Calculated properties

Q: What does vdW-DF give for the point defect Ag_Ti in TiNbCo4Al2 [P-4m2, #115] (site fraction 1/4)?
A: The density of electronic states g(E) within roughly 0.4 eV on either side of the Fermi level is 0.793 states/eV per atom.

Q: What does vdW-DF2 give for SrNi4O8 [R-3m, #166]?
A: The density of electronic states g(E) within roughly 0.4 eV on either side of the Fermi level is 0.621 states/eV per atom, the spin polarisation in the vicinity of the Fermi level is 51.38 % and the largest local magnetic moment (spin contribution) is 0.934 μ_B.

Q: What does HSE06 give for the neutral point defect Sc_Hf (next to 4 Ti and 8 Zr) in ScHf2Zr4Ti [P4/mmm, #123] (32-site supercell)?
A: The density of electronic states g(E) within roughly 0.4 eV on either side of the Fermi level is 1.119 states/eV per atom.

Task: estimate the r2SCAN result for the neutral point defect Va_Mg (site 1 of 3) in Mg7Sb [P-6m2, #187] (48-site supercell) (remark: doubtful).
Answer: density of electronic states g(E) within roughly 0.4 eV on either side of the Fermi level 0.391 states/eV per atom

Q: What does r2SCAN give for a neutral Rh-on-Ga antisite in MnRh2Ga4 [P4/mmm] (28-atom cell)?
A: The density of electronic states g(E) within roughly 0.4 eV on either side of the Fermi level is 0.437 states/eV per atom, the spin polarisation in the vicinity of the Fermi level is -5.24 % and the largest local magnetic moment (spin contribution) is 3.619 μ_B.

Q: What does HSE06 give for the point defect Ru_Ir in La2IrGe3 [P6/mmm, #191] (site fraction 1/4)?
A: The density of electronic states g(E) within roughly 0.4 eV on either side of the Fermi level is 0.362 states/eV per atom.

Q: What does HISS give for EuRhAl4Si2 [P4/mmm, #123]?
A: The density of electronic states g(E) within roughly 0.4 eV on either side of the Fermi level is 0.182 states/eV per atom, the spin polarisation in the vicinity of the Fermi level is 4.78 % and the largest local magnetic moment (spin contribution) is 6.941 μ_B.

Task: estimate the rev-vdW-DF2 result for TaNbN [Cm].
Answer: density of electronic states g(E) within roughly 0.4 eV on either side of the Fermi level 0.407 states/eV per atom

Task: estimate the BEEF-vdW result for Au4Ag2Cd3 [C2/m, #12].
Answer: density of electronic states g(E) within roughly 0.4 eV on either side of the Fermi level 0.323 states/eV per atom

Q: What does OFR2 give for the point defect Au_Ag (next to 1 Ag and 11 Pt) in Pt13Ag3 [Amm2, #38] (site fraction 1/6)?
A: The density of electronic states g(E) within roughly 0.4 eV on either side of the Fermi level is 1.248 states/eV per atom.

Q: What does PBEsol give for Ta substituting for Nb (4-fold site) in SrNb5O8 [P4/m] (1 in 10)?
A: The density of electronic states g(E) within roughly 0.4 eV on either side of the Fermi level is 0.205 states/eV per atom.

Q: What does r2SCAN give for the point defect P_C (site 4 of 4) in Ta5V2C7 [R-3m, #166] (4.76% P substitution)?
A: The density of electronic states g(E) within roughly 0.4 eV on either side of the Fermi level is 0.368 states/eV per atom.